Simulation summary

## hexagonal Ni2In (space group P6_3/mmc, #194), at 4 GPa
GGA-PBE results
volume change: -2.725 %

## hexagonal Na3Sb (space group P63/mmc), at 2 GPa
r²SCAN results
volume change: -7.694 %

## α-germanium telluride, at 2 GPa
GGA-PBE results
volume change: -5.088 %

## TiSn3S2Se6 (space group P3m1), at 3 GPa
PBE+D3(BJ) results
volume change: -6.893 %